ZnPbS<sub>2</sub> (P4/mmm, #123) was studied in SevenNet-l3i5 (machine-learned potential), where its energy of mixing ΔE<sub>mix</sub> (reference states: PbS and ZnS, both in space group Fm-3m) equals 172.1 meV per atom.
Zn<sub>3</sub>PbS<sub>4</sub> (Pm-3m, #221) was studied in SCAN (remark: doubtful: it includes the strain energy of another functional's geometry), where its energy of mixing ΔE<sub>mix</sub> (reference states: PbS and ZnS, both in space group Fm-3m) equals 190.6 meV per atom.